Simulation summary

According to DFT (PBEsol), CsCl-type CdAu (remark: without LO-TO splitting) has a highest zone-center phonon of 124 cm⁻¹.

According to PBE+D3(BJ), Cd4Te3Se (space group P-43m) (-3% biaxial strain in the (111) plane) (remark: without LO-TO splitting) has a highest zone-center phonon of 183 cm⁻¹.

According to PET-OMAD-S (machine-learned potential), ZrSiC2 (space group P3m1) (remark: without LO-TO splitting) has a highest zone-center phonon of 857 cm⁻¹.

According to PET-MAD-S 1.6 (machine-learned potential), In₈P₆AsSb (space group Cm, #8) (remark: without LO-TO splitting) has a highest zone-center phonon of 327 cm⁻¹.

According to DFT (PBEsol), Cs2Ag2SiGeO6 (space group C2) (remark: without LO-TO splitting) has a highest zone-center phonon of 991 cm⁻¹.

At the PET-OMAD-S (machine-learned potential) level, scandium indium nitride (ScInN₂) (space group R3̄m, #166) (remark: without LO-TO splitting) shows a highest zone-center phonon of 569 cm⁻¹.

According to SevenNet-l3i5 (machine-learned potential), lithium tantalum niobium oxide (Li₂TaNbO₆) (space group C2, #5) (remark: without LO-TO splitting) has a highest zone-center phonon of 736 cm⁻¹.

At the PET-OMat-S (machine-learned potential) level, the Hf-Nb-Ni compound HfNbNi₂ (space group P4/mmm, #123) (remark: without LO-TO splitting) shows a highest zone-center phonon of 197 cm⁻¹.